Sr5La2Bi2MgAlO9 (Cmmm) was studied in r²SCAN, where its shear modulus equals 35 GPa and its Young's modulus equals 88 GPa. CdMnO2 (I-42d) was studied in r2SCAN+U, where its formation energy equals -1.59 eV per atom. tetragonal MoReAl<sub>2</sub>Si<sub>2</sub> (molybdenum rhenium aluminum silicide) (P4mm, #99) (spin-orbit: if heavy) was studied in the bands' velocities (r2SCAN, with PBEsol's spin-orbit correction), where its plasma energy in r2SCAN equals 2.34 eV. Ca2GeMo2O12Th (I4_1/a) was studied in r2SCAN with the gap of HSE06, with independent particles, where its highest principal long-wave refractive index equals 2.05 and its energy of the single oscillator that stands for its dispersion equals 8.9 eV. The (001) surface of orthorhombic SnMgAsP (I2<sub>1</sub>2<sub>1</sub>2<sub>1</sub>, #24) was studied in r2SCAN+rVV10, where its surface energy equals 0.88 J/m². cubic Mn<sub>3</sub>Si (manganese silicide) (Pm-3m, #221) was studied in r²SCAN, where its formation energy equals -0.23 eV per atom. Experimentally, Mn3Si (Fm-3m) has a formation enthalpy of -114 kJ/mol, or -0.295 eV/atom (298 K). Within r²SCAN, monoclinic TiGe<sub>7</sub>O<sub>16</sub> (P2/m, #10) is found to have a volume of 9.4 Å³ per atom. trigonal HgTe<sub>4</sub> (mercury telluride) (P3<sub>1</sub>21, #152) (temperature: 300, bands: hse06, carriers: electrons, doping: 19) was studied in perturbation theory (r2SCAN), where its electronic permittivity, as AMSET was given it equals 23.5. Within r2SCAN, at 300 K with vibrations, hexagonal RhBO<sub>3</sub> (P6<sub>3</sub>22, #182) is found to have a volume at 300 K with vibrations by r2SCAN of 9.24 Å³ per atom. orthorhombic LiGe<sub>3</sub>N<sub>4</sub> (Pca2<sub>1</sub>, #29) was studied in r2SCAN+rVV10 with the gap of HSE06, with independent particles, where its film's extinction coefficient k at 193 nm equals 0.86 and its film's refractive index n at 193 nm equals 2.71. CaCl2-type CaBr<sub>2</sub> (Pnnm, #58) was studied in HSE, where its formation energy equals -2.22 eV per atom. Measurements on it find a formation enthalpy of -683.2 kJ/mol, or -2.36 eV/atom (single crystal, 298.15 K, solution calorimetry). Sc2SeS (R-3m) (spin-orbit: if heavy) was studied in r²SCAN, where its phonon-limited resistivity at 300 K along the best direction in r2SCAN, with any correction for spin-orbit coupling equals 36.92 μΩ cm, its ratio of the highest to the lowest resistivity by direction in r2SCAN, with any correction for spin-orbit coupling equals 2.61, its phonon-limited resistivity at 77 K by Ziman's formula in r2SCAN, with any correction for spin-orbit coupling equals 7.13 μΩ cm, its rise of the phonon-limited resistivity with temperature at 300 K in r2SCAN, with any correction for spin-orbit coupling equals 0.364 % per K, its Drude lifetime of the electrons at 300 K in r2SCAN, with any correction for spin-orbit coupling equals 7.1 fs and its plasma energy in r2SCAN, with any correction for spin-orbit coupling equals 3.85 eV. The (201) surface of cubic PbGa<sub>4</sub>S<sub>4</sub> (lead gallium sulfide) (Pa-3, #205) was studied in r²SCAN (remark: perhaps lowered by a distortion), where its surface energy equals 0.62 J/m². The (10-10) surface of hexagonal NaAu<sub>2</sub>Tl intermetallic (P6<sub>3</sub>/mmc, #194) was studied in r²SCAN, where its surface energy equals 0.50 J/m². Within DD-r2SCANH with spin-orbit coupling, tetragonal Sn<sub>2</sub>Rh<sub>3</sub>TiZr<sub>2</sub>Li<sub>3</sub>Ge (I-4m2, #119) is found to have a calculated band gap of 1.60 eV. Within r2SCAN's bands fitted to HSE06's (with spin-orbit coupling), rhombohedral SnCd<sub>2</sub>GeO<sub>6</sub> (R3, #146) (temperature: 300, bands: hse06, carriers: electrons, doping: 19) is found to have a band gap of the bands used, in HSE06 with spin-orbit coupling of 3.02 eV.